Calculated properties

* amorphous HfO<sub>2</sub> film surface with an areal OH density of 6.7/nm², benzotriazole adsorbed, lateral cell area: 1.19 nm²: r2SCAN+rVV10 (remark: one patch of a glass that a learned potential made) shortest distance from the molecule's N to the surface's Hf 2.47 Å, shortest distance from the molecule's N to the surface's H 1.94 Å, shortest distance from the molecule's H to the surface's O 2.02 Å, Bader net charge of the adsorbate 0.05 e
* amorphous HfO2 on monolayer MoS2, Hf atom (bonded to 7 O at 2.03 to 2.30 Å; 2.3 Å into the amorphous HfO2 from the interface) in a stack: HSE06 on HSE06+D3(BJ) geometries (remark: one small model of the interface) q<sub>IAO</sub>(Hf) in the ground state 1.57 e
* the third transition state in the aqueous cleavage of the Si-O bond of SiF3-OSiH3 (a cluster model of SiO2) by water (helped by H2PO4⁻), 3 further explicit waters, etchant at 1 mol/L, associative path; at this point: H transfer: ωB97M-V/SMD//B3LYP-D4 Wiberg bond order (WBO) of the silicon–oxygen bond to the leaving group 0.43, partial charge on the central Si from IAO population analysis 2.01 e, q<sub>IAO</sub>(leaving O) -0.90 e
* amorphous In2O3, O atom (bonded to 4 In at 2.11 to 2.23 Å), defect-free, quenched sample 1: r2SCAN with semicore states (remark: such values missed their lab check; a learned potential made the glass; the sign means little, as η is near 1) nuclear quadrupole coupling constant C_Q of ¹⁷O -2.08 MHz
* the gas-phase dissociative electron attachment e⁻ + n-C3F7OCF=CF2 → n-C3F7 + CF2CFO⁻, parent molecule: perfluoro(propyl vinyl ether): B2GP-PLYP-D3(BJ)//ωB97X-D3(BJ) (remark: not checked against measurements) thermochemical onset at 0 K -0.02 eV
* gaseous Al(iPr)Cl2, name: dichloro(isopropyl)aluminium: binary-encounter-Bethe (BEB) theory on Hartree-Fock orbitals with an ωB97M-V threshold (remark: not checked against measurements) electron-impact total ionization cross section (TICS) at 100 eV 16.0 Å², electron-impact total ionization cross section (TICS) at 200 eV 12.5 Å², electron-impact total ionization cross section (TICS) at 500 eV 7.16 Å², electron-impact total ionization cross section (TICS) at 1000 eV 4.30 Å²
* a-SiO<sub>2</sub> with 4.1 surface OH sites per nm², etch step (*O)SiF3 + HCOOH(g) → *OH + SiF3(OCHO)(g) (HCOOH breaking the last Si-O back bond; once the site has reacted with 2 HF), at the Si atom initially coordinated to three F at 1.56, 1.57 and 1.57 Å and one O at 1.60 Å, breaking the 1.60 Å bond, 1.45 nm² supercell: HSE06-D3(BJ)//r2SCAN+rVV10 with a CCSD(T) cluster correction (remark: not checked against measurements; one patch of a glass that a learned potential made; one site of one small amorphous model; the surface is metastable, as it has a lower form) binding energy of the reactant to the surface (negative if bound) -0.58 eV, E(separated products) − E(separated reactants) 0.62 eV, adsorbed product complex energy with respect to the isolated reactants 0.25 eV
* amorphous TiO<sub>2</sub> film surface with an areal OH density of 4.1/nm², reaction O-H* + HfCl4 → O-HfCl3* + HCl at a full inhibitor layer of aniline (bound by aniline + OH* → C6H6N* + H2O; 2.7 per nm²), less one molecule per cell,, lateral cell area: 1.46 nm²: r2SCAN+rVV10 (remark: one patch of a glass that a learned potential made) Bader net atomic charge of the reacting H at the saddle point 0.37 e, Bader net atomic charge of the reacting Hf at the saddle point 2.54 e, Bader net atomic charge of the reacting Cl at the saddle point -0.40 e
* H:Si(001)-2×1, gain peak (mostly the Si-H stretch of SiH bonded to B and two Si) in the infrared difference spectrum (after less before, reacting groups only, field normal to the surface, 20 cm-1 line width) of the step BH3(g) + H* → BH2* + H2(g) (at a surface Si atom), lateral cell size 2.4 nm²: r2SCAN+rVV10 (remark: not checked against measurements; this method's intensities are noisy on Si and Ge, and weak ones by twofold or more; the product may have lower forms) integrated absorption intensity A gained per cell, as for one IR line of equal height 9.0 km/mol
* perovskite LaInO3, stress-free, space group Pnma, pseudocubic axes a ≤ b ≤ c: DFT-LDA (remark: this method missed its lab check) lattice parameter a 4.064 Å, cell length b 4.083 Å, c lattice parameter 4.083 Å, volume per f.u. 67.70 Å³
* SiH<sub>2</sub>Cl<sub>2</sub> adsorbate on Mo(110): RPBE//rev-vdW-DF2 (remark: the same calculation in rev-vdW-DF2 missed its lab check on binding energies; some starts fell apart, so it may be short-lived) Gibbs adsorption energy within the harmonic approximation at 200 °C and 10 Pa -0.44 eV, Gibbs adsorption energy within the harmonic approximation at 300 °C and 10 Pa -0.19 eV, Gibbs adsorption energy within the harmonic approximation at 400 °C and 10 Pa 0.07 eV
* 4-layer WSe<sub>2</sub> with AbA BcB CaC BcB stacking, anion positions in capital letters, lowest atomic plane first: rev-vdW-DF2 (remark: not checked against measurements) average electrostatic potential at the atoms of layer 2 relative to those of layer 1 (layers numbered from the bottom) -42.9 mV, average electrostatic potential at the atoms of layer 3 relative to those of layer 2 (layers numbered from the bottom) -51.7 mV, average electrostatic potential at the atoms of layer 4 relative to those of layer 3 (layers numbered from the bottom) 41.0 mV
* amorphous ternary oxide containing indium and zinc in a mole ratio of 5 to 1, In atom (bonded to 5 O; 3.30 Å from the defect) at an O vacancy holding two H (charge +2; as one H on metal and a hydroxyl; the missing O was bonded to 3 In; nearest metals In at 2.1 Å, In at 2.1 Å, In at 2.3 Å, In at 3.4 Å and In at 3.6 Å): LAK on r2SCAN geometries (remark: such values missed their lab check, which had only other elements; a learned potential made the glass; includes a lasting rearrangement of the glass) ¹¹⁵In quadrupole coupling C_Q (eQV_zz/h) 355 MHz
* gas-phase dissociative ionization e⁻ + BEt2 → BEt⁺ (rearranged) + C2H5 + 2 e⁻: CCSD(T)//ωB97X-D3(BJ) (remark: not checked against measurements) thermochemical onset at 0 K 11.60 eV
* W(110) at a terrace loading of 0.9 I/nm², etch step *WI3 + *I → WI4(g) (the W is an adatom, and takes I from the terrace), lateral cell area of 1.13 nm²: RPBE//r2SCAN+rVV10 (remark: not checked against measurements; the open-shell product is less sure) desorption energy of the gas-phase product from its most stable adsorbed configuration found 4.70 eV
* Si(Hf) substitutional point defect at the 180° domain wall with (110) wall plane in FE orthorhombic Pca2_1 Hf<sub>0.5</sub>Zr<sub>0.5</sub>O<sub>2</sub>, with the tetragonal pattern reversed and the polar layers in register, cations ordered in planes that alternate along c, charge 0, defect at (0, 0, 0) of the non-polar parent's cell, one defect per 74 Å² of wall: r2SCAN+rVV10 (remark: not checked against measurements; the wall is held partway through a step, so it depends on the defects' spacing) binding energy of the defect to the domain wall, positive for attraction 0.379 eV